Crystal	Symmetry	System	Theory	Remark	Result
AlCo	Pm-3m	compression ∥ [100], all other σij = 0	r²SCAN	run without spin, though a magnetic state lies lower at the highest stress; past the first instability in r2SCAN	Co–Co bond length (most elongated bond, 20% compressive strain) 3.021 angstrom; Co–Co bond length (most elongated bond, 22% compressive strain) 3.080 angstrom; Co–Co bond length (most elongated bond, 24% compressive strain) 3.129 angstrom; Co–Co bond length (most elongated bond, 26% compressive strain) 3.175 angstrom; Co–Co bond length (most elongated bond, 28% compressive strain) 3.236 angstrom; Co–Co bond length (most elongated bond, 30% compressive strain) 3.278 angstrom
Co	P63/mmc	one-dimensional strain normal to (10-10), laterally clamped	GGA-PBEsol	past the first instability in PBEsol	interatomic distance for the most elongated Co–Co neighbor pair under 15% tensile strain 2.738 angstrom; interatomic distance for the most elongated Co–Co neighbor pair under 18% tensile strain 2.796 angstrom; interatomic distance for the most elongated Co–Co neighbor pair under 21% tensile strain 2.853 angstrom; interatomic distance for the most elongated Co–Co neighbor pair under 24% tensile strain 2.911 angstrom; interatomic distance for the most elongated Co–Co neighbor pair under 27% tensile strain 2.969 angstrom; interatomic distance for the most elongated Co–Co neighbor pair under 30% tensile strain 3.027 angstrom